Simulation summary

crystal & symmetry & system & theory & GGA-RPBE energy gap [eV] & expt. \\
\hline
Ba2Fe(CN)6 & P-3 & compare: mixture & RPBE & 3.80 & - \\
LiCa2Tl & Fm-3m & compare: elements & RPBE & 0.00 & - \\
cubic calcium hexafluorozirconate & - & compare: mixture & RPBE & 6.82 & - \\
potassium triniobate & Cmcm & compare: mixture & RPBE & 2.65 & optical gap 3.06 eV (solid-state synthesis, photocatalyst powder) \\
La2PtGe6 & Amm2 & compare: mixture & RPBE & 0.00 & - \\
NiScAsO6 & P312 & compare: mixture & RPBE & 0.99 & - \\
YPt4Cd & F-43m & compare: elements & RPBE & 0.00 & - \\
NaInF4 & I41/amd & compare: structure & RPBE & 3.28 & - \\
K$_{2}$TiSiO$_{5}$ & C2/m & compare: mixture & RPBE & 3.61 & - \\
Y$_{2}$RuZn$_{3}$ & R$\bar{3}$m & compare: mixture & RPBE & 0.00 & - \\
YFeI & P63/mmc & compare: elements & RPBE & 0.00 & - \\